{"formula": "ordered In0.5Al0.5Sb", "sg": "P-4m2", "case": "gap: HSE06, wavelength: 589, thickness: 500", "xc": "r2SCAN+rVV10 with independent particles and HSE06's gap, where absorption reaches 1 per μm", "photon energy at which the absorption coefficient reaches 1 μm⁻¹ [eV]": 1.36}
{"formula": "Tl3BiF6", "sg": "P-6", "xc": "r²SCAN", "calculated density [g/cm3]": 8.05, "decomposition energy (negative if stable) [meV per atom]": 68, "cohesive energy (E_coh) [eV/atom]": 3.50}
{"formula": "GeTe3I2", "sg": "P-3m1", "xc": "r2SCAN+D4", "minimum VB1–VB2 splitting over states near the VBM [eV]": 0.39, "smallest principal effective mass of holes [m₀]": 0.54, "effective hole mass mh* along the direction of largest mass [m₀]": 10.12, "separation ΔE between the top valence band and the next lower band at the hole band edge [eV]": 0.57, "average in-plane electron effective mass [m₀]": 0.14}
{"formula": "LiPd2H", "sg": "I4/mmm", "xc": "PBEsol", "phonon-limited electrical resistivity at 300 K in the lowest-resistivity direction [uOhm cm]": 4.08, "ratio of the largest to the smallest principal resistivity": 1.19, "phonon-limited electrical resistivity at 77 K from the Ziman formula [uOhm cm]": 0.64, "phonon-limited (1/ρ)(dρ/dT) at T = 300 K [% per K]": 0.40, "τ_Drude(300 K) [fs]": 25.4, "plasma frequency (PBEsol) [eV]": 6.69}